Calculated properties

1. orthorhombic HgGeBiSb (space group I2_12_12_1), superlattice with a 1 + 1 repeat: DFT (r2SCAN) mean separation ⟨d⟩ between bismuth and its 4 closest neighbors 2.834 angstrom